| compound | system | functional | average relative displacement of anions and cations on polarization reversal [Å] | path-averaged effective charge of an anion [e] |
|---|---|---|---|---|
| polar orthorhombic (Pca21) Hf$_{0.5}$Zr$_{0.5}$O$_2$ with Sr on 3.12% of the cation sites and compensating vacancies on 1.56% of the O sites | (001) film at -2% biaxial strain, one quasi-random Zr16Hf15SrO63 cell, uniform polarization reversal with oxygen crossing the cation planes, through Pbcm | r²SCAN+rVV10 | 0.674 | -1.97 |